DFT results

## MgIn2GeN4 (I-42m), -0.5% biaxial strain in the (100) plane
DFT (PBEsol) results
E(ε) − E(0): 0.383 meV atom⁻¹
mean in-plane stress (negative in compression): -0.911 GPa

## ordered GaSe₀.₇₅S₁.₂₅ (#1), under biaxial strain of -1.2% in the (001) plane
PET-OMat-S (machine-learned potential) results
E(ε) − E(0): 1.354 meV atom⁻¹
mean in-plane stress (negative in compression): -0.143 GPa

## NbP₂ (#12), under biaxial strain of -0.5% in the (001) plane
PET-OMat-S (machine-learned potential) results
E(ε) − E(0): 0.754 meV atom⁻¹
mean in-plane stress (negative in compression): -1.394 GPa

## ordered In₂Sb₀.₅P₀.₅Bi (#82), +3% biaxial (001) strain at constant perpendicular cell length
r2SCAN+rVV10 results
E(ε) − E(0): 17.86 meV atom⁻¹
mean in-plane stress (negative in compression): 2.659 GPa

## rhombohedral ZnIn₂S₄ (#160), +1.5% biaxial (0001) strain at constant perpendicular cell length
rVV10 results
E(ε) − E(0): 4.424 meV atom⁻¹
mean in-plane stress (negative in compression): 1.921 GPa

## MgCd4S5 (R3m), -3.6% biaxial strain in the (11-20) plane, other dimensions held
r2SCAN meta-GGA results
E(ε) − E(0): 28.85 meV atom⁻¹
mean in-plane stress (negative in compression): -5.524 GPa

## LiIn₂SbTe₂ (#119), under biaxial strain of +1.5% in the (110) plane
PET-OMAD-S (machine-learned potential) results
E(ε) − E(0): 1.734 meV atom⁻¹
mean in-plane stress (negative in compression): 0.569 GPa

## Ga₂Sb (#194), +2.4% [0001] uniaxial strain, lateral dimensions fixed
SCAN results
remark: doubtful
E(ε) − E(0): 3.265 meV atom⁻¹